First-principles data

Crystal & System & Theory & Remark & ⁷¹Ga quadrupolar coupling constant C_Q [MHz] \\
\hline
amorphous ternary oxide containing gallium and zinc in a mole ratio of 5 to 1 & Ga atom (bonded to 4 O; 3.65 Å from the defect) at an O vacancy (charge 0; the missing O was bonded to 2 Ga and 1 Zn; nearest metals Ga at 1.2 Å, Ga at 1.6 Å, Zn at 2.5 Å, Ga at 3.1 Å and Ga at 3.3 Å) & HSE06 on r²SCAN geometries & such values missed their lab check; a learned potential made the glass & -23.2 \\